- cubic SrTiO$_{3}$ (space group Pm$\bar{3}$m), Cl replacing O, site fraction 1/24: PBEsol mean distance from the doped site to its 2 nearest neighbours 2.243 Å, change in volume per atom 3.286 %